compound, symmetry, case, functional, remark, result
Cd2SSe, No. 129, -, DFT (PBEsol), doubtful: it includes the strain energy of another functional's geometry, formation enthalpy -0.50 eV per atom
rock-salt SrS, Fm-3m, +2% uniaxial strain along [001], PBEsol+D3(BJ), -, directional harmonic mean hole mass ⟨1/m_h*⟩⁻¹ 0.492 m_e; total energy per atom referenced to zero strain 4.063 meV per atom; σ_uniaxial (tensile > 0) 2.434 GPa
Zr3Ge3N8, No. 5, "biaxial ε_∥ = +1%, (100) plane", DFT (PBEsol), -, directional harmonic mean hole mass ⟨1/m_h*⟩⁻¹ 0.940 m_e; total energy per atom referenced to zero strain 1.140 meV per atom; mean biaxial stress (tension positive) 1.538 GPa
MnZn4S5, No. 156, -, DFT-LDA, -, magnetic moment 0.50 μB/atom